First-principles data

| Compound | Space group | Method | Remark | ΔH_f [eV atom⁻¹] |
|---|---|---|---|---|
| LaAlCO | R-3m, rhombohedral | DFT-LDA | doubtful: it includes the strain energy of another functional's geometry | -1.59 |
| BaMgN12 | F222, orthorhombic | MACE-MPA-0+D3(BJ) (machine-learned potential) | - | -0.14 |
| Cd2Hg2ZnTe5 | R3m, rhombohedral | DFT (PBEsol) | - | -0.28 |
| CaInSiH | P3m1, trigonal | PET-MAD-S 1.6 (machine-learned potential) | - | -0.30 |
| Mo2AlRh | Pmm2 | mBEEF | doubtful: it includes the strain energy of another functional's geometry | -0.23 |
| Ti3Mo | Amm2, orthorhombic | OFR2 | - | -0.01 |
| CaAlAg4 | F-43m | r2SCAN meta-GGA | - | -0.11 |
| Sr2TiPtO6 | I4/m, tetragonal | SCAN+rVV10 | - | -2.74 |
| Li2Cd2BrCl5 | P1 | AM05 | - | -1.49 |
| KAlTe2 | C2, monoclinic | r2SCAN meta-GGA | - | -0.92 |
| ScInZnSe3 | Cmcm, orthorhombic | r2SCAN meta-GGA | - | -1.15 |
| Sc2IrCo | Fm-3m, cubic | vdW-DF-cx | doubtful: it includes the strain energy of another functional's geometry | -0.74 |